Computed values

With PET-OMAD-S+D3(BJ) (machine-learned potential), we obtain for InGa<sub>5</sub>Te<sub>3</sub>Se<sub>3</sub> [Cm, No. 8] (-2% uniaxial strain parallel to [010]) (remark: without LO-TO splitting) an ω<sub>max</sub>(Γ) of 289 1/cm.